DFT results

We ran Boltzmann equation in r2SCAN+U, with Al's mass set to 52 on AlCrO3 [R3c, #161] (temperature: 600, mass of: Al, mass: 52.0) and found that its mean width of the phonons, as a share of their frequency, at 600 K by the Boltzmann equation in r2SCAN+U, with one element's mass changed is 1.86 %, its share of the lattice thermal conductivity that is tunnelling between modes at 600 K by the Boltzmann equation in r2SCAN+U, with one element's mass changed is 4.45 %, its share of the heat-carrying phonons' scattering that is by four-phonon collisions at 600 K by the Boltzmann equation in r2SCAN+U, with one element's mass changed is 5.8 % and its free path beyond which half of the heat is carried at 600 K by the Boltzmann equation in r2SCAN+U, with one element's mass changed is 29.0 nm.